r2SCAN+rVV10 run on hydroxylated α-Al2O3(0001), with 15.3 bridging OH per nm², band of the rock of CH3 bonded to Al (mixed with the bend of OH bonded to two Al; the lower in wavenumber of 2 such; one mode per cell) at the reacting site after the step O-SiMe3* + AlMe3 → O-AlMe2* + SiMe4 (earlier: SiMe3(NMe2) binds at O-H and loses NMe2 as HNMe2), 1.4 nm² cell (remark: the product may have lower forms; less sure, as it couples to atoms that were held) finished: weight of the assigned motion in the band = 26 %
r2SCAN+rVV10 run on α-quartz SiO2(0001) with 9.7 geminal silanols per nm², surface O atom (bonded to Si; accepting 2 H bonds from O; 0.2 Å below the adsorbate-free surface's top heavy atom) beside reacted Al(NMe2)3 (turned into C6H20AlN3 (with H2 from the slab, on O)), coverage 0.70 per nm² (remark: other products may be lower) finished: bonded O–Si distance = 1.58 Å, d_min(H···A) for H-bonds accepted from O = 1.34 Å
r²SCAN run on amorphous In-Zn mixed oxide with a molar In-to-Zn ratio of 1:5, Zn atom (bonded to 4 O; 2.05 Å from the defect) at an O vacancy with one H 4.0 Å away (charge -1; as H on metal; the missing O was bonded to 4 Zn; the metals nearest to the vacant site are In at 1.9 Å, Zn at 2.0 Å, Zn at 2.0 Å, Zn at 2.0 Å and In at 3.2 Å) (remark: such values missed their lab check; a learned potential made the glass; it may ionize in a larger cell; metals trap two of the electrons, and in HSE06 such forms are almost never as stable as charge +1) finished: nuclear quadrupole coupling constant C_Q of ⁶⁷Zn = 17.0 MHz, EFG asymmetry parameter η = 0.04
r²SCAN run on ditantalum nitride (space group P-31m), Ar hopping between interstitial positions, (001) in-plane diffusion, highest-lying saddle configuration, argon neighboured by 6 Ta and 4 N finished: ħω of Ar (softer of two modes perpendicular to the path, fixed host) = 33 meV, higher Ar vibrational frequency ħω normal to the jump path in a rigid host lattice = 44 meV
HSE06+D3(BJ)//r2SCAN+rVV10 run on a 6-atom Nb cluster on Si(111), with one CH3 on each top Si atom, lowest form found, unreacted with the surface (remark: the same calculation in r2SCAN+rVV10 missed its lab check; an atom lies within the surface; may include a change of the surface itself; includes the cost of raising sunken adatoms to the surface; rests on an intact structure that is metastable against reacting with the surface) finished: energy released per atom when isolated adatoms aggregate into the cluster (positive if exothermic) = 0.78 eV
r²SCAN run on Ta5N6 (space group P63/mcm), Pt interstitial finished: QTAIM atomic charge q(Pt) = 0.02 e, local magnetic moment on Pt = 0 Bohr magnetons, defect relaxation volume = 16.6 Å^3, shortest Pt-N interatomic distance = 1.92 Å
ωB97M-V/SMD//B3LYP-D4 run on W–N bond breaking by HF(aq) aided by H3O⁺(aq) at an oxidized tungsten nitride surface (cluster model: WO2(OH)-NHWO2OH), 3 extra explicit H2O, [preassociated etchant] = 1 M, via initial coordination of the entering group to the metal (remark: this method missed its lab check; the metal has fewer neighbors than in many solids, so may react far more easily than its film; the metal may hold too few waters; ωB97M-V's barriers on metals are below measured ones; forms with a further bridge, which can be much lower, were left out) finished: gas-phase electronic energy term in the Gibbs free energy barrier ΔG‡ at 25 °C = 35.4 kJ mol⁻¹, ΔΔG‡_solv (continuum model, 25 °C) = -1.9 kJ mol⁻¹, zero-point vibrational energy (ZPVE) contribution to the Gibbs energy of activation at 25 °C = -5.8 kJ mol⁻¹, ΔH_therm contribution to ΔG‡(25 °C) = -2.8 kJ mol⁻¹, entropy term (-TΔS) of the free energy barrier at 25 °C = 5.9 kJ mol⁻¹
r2SCAN+rVV10//rev-vdW-DF2 run on Al(CH3)2ClI* → Al(CH3)2Cl* + I* on D0₂₃-ZrAl3(110), Al-terminated (remark: the same calculation in rev-vdW-DF2 missed its lab check; the saddle is mainly another motion than the bond's breaking) finished: E_TS − E_IS, with the adsorbed reactant as initial state = 0.43 eV